crystal & case & functional & remark & result \\
\hline
Si-O bond breaking by H2O in the water-solvated Si(OSiH$_3$)(OH)$_2$-OSiH$_3$ cluster model of SiO$_2$ & 2 additional explicit water molecules, pure water, associative mechanism & ωB97M-V/C-PCM//B3LYP-D4 & this method missed its lab check; the change with temperature is unreliable & log10(k$_{Eyring}$/s⁻¹) per bond at 80 °C in pure water -3.4; log10(k$_{Eyring}$/s⁻¹) per bond at 160 °C in pure water -2.4 \\
aqueous silicon–silicon bond oxidation in the Si(OH)$_3$–SiH(SiH$_3$)$_2$ cluster model of Si with peracetic acid as the oxidizer & 1 M etchant, +3 explicit H2O, multi-step oxidation & LC-ωPBE-D3(BJ)/SMD//B3LYP-D4 & this method missed its lab check; the change with temperature is unreliable & log10 of the per-bond transition state theory rate in s⁻¹ at 80 °C in 1 M etchant -1.3 \\